{"compound": "N", "space_group": "P-1", "method": "DFT-LDA", "lowest zone-centre optic mode frequency (negative when imaginary) [cm^-1]": 74.40}
{"compound": "BaBi2HfO8", "space_group": "C2/m", "method": "MACE-MPA-0 (machine-learned potential)", "lowest zone-centre optic mode frequency (negative when imaginary) [cm^-1]": 43.79}